[DFT-LDA] cubic LiAgPtSn (space group F-43m): energy of formation = -0.46 eV per atom
[optB88-vdW] orthorhombic Hf₃ZrO₈ (space group Pmm2), [010] axis strained by +3%, remaining dimensions unchanged: calculated smallest direct gap = 4.364 eV
[SevenNet-l3i5 (machine-learned potential)] tetragonal In₂GaAlAs₄ (space group P-4m2): volume = 26.6 Å³ per atom
[GGA-PBEsol] cubic BeO (space group Fm-3m) (remark: doubtful): static permittivity = 176.9 [lab value: BeO (P63mc): static permittivity = 6.7 (at 10 GHz)]